Calculated properties

Formula; Space group; System; Theory; Remark; Result
4H-SiC; P63mc; N on C's site next to interstitial N, on the hexagonal site of C, net spin 1 μB at charge +1 and 0 μB at charge 0, in a metastable form at charge +1; hybrid DFT (HSE06); such barriers missed their lab check, and real ones can be far lower; "classical capture barrier from the configuration-coordinate curves (hole capture at charge 0) 0.03 eV; Marcus capture barrier (hole capture at charge 0) 0.03 eV"
HZO; Pc, monoclinic; H_i–F_O, O site, 1 Hf + 2 Zr neighbours at a mean 2.11 Å, net moment 1 μB at charge +1 and 0 μB at charge 0, metastable form at charge +1; DFT (r2SCAN); "one charge is never the lowest (negative U); this method missed its lab check"; "transition level above valence band (+1/0) 1.20 eV; transition level below conduction band (+1/0) 3.26 eV"
hydroxylated m-HfO2(001) at a bridging OH coverage of 7.6 nm⁻²; -; Hf atom (bonded to 4 Cl, and to 3 O of the surface) of intact adsorbed HfCl4, adsorbed at an areal density of 0.95/nm²; HSE06 ΔSCF on r2SCAN+rVV10 geometries; "not checked against measurements; partly dissociated, with a bond stretched by over 18%; less sure for a transition metal in a compound"; core-level Hf 4f7/2 binding-energy shift (relative to Hf bonded to 4 Cl in gaseous HfCl4) -2.28 eV
zinc oxide; -; V_O–Ag_Zn, spin magnetic moments of 1 and 0 μB in charge states +2 and +1, respectively; DFT (r2SCAN); "one vibration describes it poorly; one charge would lose its carrier to a band; such barriers missed their lab check, and real ones can be far lower"; "classical capture barrier from the configuration-coordinate curves (electron capture at charge +2) 0.71 eV; classical capture barrier from the configuration-coordinate curves (hole capture at charge +1) 0.49 eV"
BiSbTe3; P2/m; Cu on Sb's site, an ordered alloy; hybrid DFT (HSE06); -; "distance from the Cu atom to its nearest neighbour, Te (charge -2) 2.56 Å; displacement of the Cu atom from the lattice site (charge -2) 1.23 Å"
α-cristobalite SiO2(101) surface with 4.9 single silanol groups per nm²; -; "band of the bend of OH bonded to Si (the highest in wavenumber of 4 such; one mode per cell) at the reacting site after the step O-H* + Si(nPr)(OMe)3 → O-Si(nPr)(OMe)2* + MeOH, slab model with a cell area of 1.6 nm²"; rev-vdW-DF2; "not checked against measurements; the product may have lower forms"; infrared intensity (per cell, field normal to the surface) 3.3 km/mol
pristine β-Si3N4(0001); -; "etch step *Si + *NH2 + HBr(g) → *Si-Br + NH3(g) (HBr turning NH2 into NH3; once the site has reacted with 2 HBr), lateral cell size: 1.50 nm²"; r2SCAN+rVV10; the surface is metastable, as it has a lower form; "Si-Br distance at the transition state (a bond that the reaction forms) 2.46 Å; N-H distance at the transition state (a bond that the reaction forms) 2.04 Å; Br-H distance at the transition state (a bond that the reaction breaks) 1.46 Å; N-Si distance at the transition state (a bond that the reaction breaks, shorter of two) 1.75 Å; N-Si distance at the transition state (a bond that the reaction breaks, longer of two) 2.74 Å; lower bound on the transition state's imaginary frequency 424 cm-1"
(1-102) face of alpha-phase Al2O3, hydroxylated to 4.1 terminally bound and 4.1 bridge-bonded OH per nm²; -; C atom (bonded to 2 O and C, and to O of the surface) of intact adsorbed acetic acid, adsorbed at an areal density of 0.82/nm²; HSE06 ΔSCF on r2SCAN+rVV10 geometries; "not checked against measurements; a bond of the surface opens"; core-level C 1s binding-energy shift (relative to C bonded to 2 O and C in gaseous AcOH) -0.70 eV
adsorbate-free Ni(111) surface; -; ordered monolayer of the thiol C6HF5S (R-SH → RS* + ½ H2, R = pentafluorophenyl), surface density 3.21 molecules per nm², 2 in each cell; r2SCAN+rVV10 on rev-vdW-DF2 geometries; "not checked against measurements; uncertain by about 0.2 μB"; change in the ferromagnetic slab's spin moment on coating -0.6 μB per molecule
chlorine interstitial defect in a-In-Zn-O, In/Zn = 1/3; -; site-averaged; r2SCAN + transition-state theory; "a learned potential made the glass; not checked against measurements; a lower hop is often missed; one hop doesn't show how mobile it is"; "log10 of the lowest-barrier hop's rate per second (charge -1, Cl moves to another place, at 100 °C) -4.9; log10 of the lowest-barrier hop's rate per second (charge -1, Cl moves to another place, at 250 °C) 0.1; log10 of the lowest-barrier hop's rate per second (charge -1, Cl moves to another place, at 400 °C) 2.8"
β-gallium oxide; -; Ti_Ga center, Ga site with 6 O ligands, mean bond length 2.00 Å, net spin moment 0 μB when the charge is +1 and 1 μB when it is 0; hybrid DFT (HSE06); such energies were too low in their lab check; vertical photoionization energy (electron release from charge 0) 1.76 eV
H-adsorbed Mo(100) (θ = 15.2 H/nm², initially adsorbate-free surface); -; removal of one surface atom as Mo(g), in-plane supercell area: 0.79 nm2; r2SCAN+rVV10; "not checked against measurements; an upper bound; r2SCAN+rVV10's magnetism here may be an artefact"; removal energy (at the easiest site found, with any ligands taken from the surface) 6.60 eV
second reaction intermediate of Si-Ge bond breaking in the wet etching of SiGe by aqueous HF2⁻ (cluster model Si(GeH3)(OH)2-GeH3); -; "2 further explicit waters, etchant at 1 mol/L, associative path; at this point: with the bond broken and a new group on the center"; B3LYP-D4/C-PCM; -; "Si-Ge distance (bond to the leaving group) 4.298 Å; Si-F distance (new bond) 1.627 Å; angle between the new bond and the bond to the leaving group 101 degrees"
extra O atom at an interstitial site near the amorphous HfO2/amorphous Al2O3 interface; -; a-HfO2 side, 4.4 Å from interface 2, nearest neighbors 1 Hf and 2 O (q = +2), 3 Hf (q = -2); hybrid DFT (HSE06); "one site in one model; this method missed its lab check"; isotropic O-17 hyperfine coupling of the atom with the most spin (charge state -1) -53.9 MHz
cubic boron nitride; -; O_N–C_B, charge -1, Cs symmetry, atom: the defect's C, with 2 N and 1 B as neighbours; RPBE at r2SCAN's lattice; -; single-atom (Einstein) wavenumber (stiffest axis, with all other atoms held) 1033 cm-1
bare GaN(10-10); -; "surface Ga atom (bonded to 3 N, and to I of the adsorbate; level with the adsorbate-free surface's top heavy atom) beside reacted SiH2I2 (split into H2ISi (on Ga and N) and I (on Ga)), coverage 1.01 per nm²"; r2SCAN ΔSCF on r2SCAN+rVV10 geometries; "its lab check passed, but had no case like this; its calibration, in a metal, may not carry over; other products may be lower"; core-level Ga 2p3/2 binding energy (from the vacuum level of the adsorbate-free surface, calibrated to one measured line) 1122.45 eV
short-circuited Pt/o-Hf0.5Zr0.5O2/Pt heterostructure (polar Pca2_1 phase, all layers (111)-oriented); -; 6 cation planes thick, ordered alloy, fcc Pt strained to fit the film, abrupt single-domain model, polarization counted from cubic fluorite, with Al in place of all the outermost cations and 1/2 O removed for each outermost cation at its top interface, polarized away from the top interface, at the interface that the polarization points toward; r2SCAN+rVV10; "not checked against measurements; an electrode reconstructed"; "distance from the film's outermost cations to the electrode's first plane 2.74 Å; buckling of the electrode's first plane 0.35 Å; Bader charge of the nearer half of the electrode -1.69 e/nm²; mean Bader charge of the film's outermost O -1.22 e; greatest height of the film's O beyond its outermost cations 0.83 Å"
Bi at the coincidence interface of Cu(111) with Al-terminated wurtzite AlN(0001); -; substituting on the most open Cu site, one solute atom per 0.72 nm², matched at 13:9 surface cells, rotated by 13.9°, AlN strained by -2.2% and -2.2%; DFT (r2SCAN); "not checked against measurements; an idealized interface, with no sites tried inside the AlN"; segregation energy from a substitutional site in bulk Cu (negative if bound) -0.59 eV
N outdiffusion at Rh(211) (stepped surface); -; 4 N* per cell, areal density 5.6 nm⁻², weakest-binding N emerging from its minimum-energy site ≤ 2.15 Å deep to its minimum-energy surface site, other N* staying adsorbed; rev-vdW-DF2; not checked against measurements; "overall barrier (without zero-point energy) 0.24 eV; zero-point correction to the barrier -0.03 eV; rate prefactor (300 °C) 8.4e+12 s⁻¹"
non-crystalline In-Ga oxide of metal composition In:Ga = 2:1; -; Ga atom (bonded to 4 O at 1.78 to 1.91 Å), defect-free, melt-quenched sample 7; r2SCAN with semicore states; "such values missed their lab check; a learned potential made the glass"; quadrupole coupling C_Q of ⁷¹Ga -25.9 MHz
substitutional As on the Ga site near the interface of Al2O3 on cation-terminated In0.5Ga0.5As(001); -; 3.1 Å from interface 1 into the In0.5Ga0.5As, whose upper (001) face is cation-terminated and abuts Al2O3; HISS; "one site in one model; the same calculation in HSE06 missed its lab check"; transition level above valence band of In0.5Ga0.5As (+2/+1) 0.39 eV
amorphous In-Ga oxide (In:Ga = 1:1); -; "In atom (bonded to 6 O; 2.61 Å from the defect) at interstitial H (charge +1; as a hydroxyl; nearest metals Ga at 2.4 Å, In at 2.6 Å, In at 2.6 Å, In at 2.7 Å and In at 2.9 Å)"; DFT (r2SCAN); "not checked against measurements; a learned potential made the glass; without the cell's charged background, about 0.2 eV higher per unit of positive charge; with the core hole its sign may differ"; "initial-state In 1s binding-energy shift (relative to its element's mean in the defect-free film) 0.38 eV; initial-state In 1s binding-energy shift (relative to the same atom without the defect) 0.36 eV"
an antiparallel bilayer of CdI2-type PbCl2 in AbC AcB stacking; -; sites lettered from the bottom, anions in capitals; DFT (LDA); not checked against measurements; "interlayer spacing between the facing atomic planes 2.498 Å; electrostatic potential step (vacuum above minus below) -113.2 mV; interlayer shear mode of rigid layers 20.4 cm-1; interlayer breathing mode of rigid layers 28.1 cm-1; mean electrostatic potential at the upper layer's atoms minus the lower's -114.0 mV"
Ti(CH3)Cl3 adsorbed on Al-terminated Al3Ti(110) precovered with 17.1 H per nm²; -; periodic surface cell of 1.4 square nanometres; RPBE//rev-vdW-DF2; "the same calculation in rev-vdW-DF2 missed its lab check on clean surfaces; the search may have missed a lower arrangement of the layer; it binds differently on the clean surface"; change in adsorption energy from the clean surface (positive if weaker) 0.82 eV